Crystal  Symmetry  Case  Theory  V/N [Å³ per atom]
Co4HfZrSi4  C2/m  +3% uniaxial strain along [100]  GGA-PBEsol  13.2